First-principles data

Calculations on C at the Si site near the interface of nitrided SiO₂ over 4H-SiC(112̄0) (0.9 Å into the 4H-SiC from interface 1, at a site bonded to 1 C + 2 N + 1 O) with HSE06 (remark: one site in one model; this method missed its lab check) yield an isotropic C1̄3 HFC of the atom with the most spin, q = +1 of 79.2 MHz.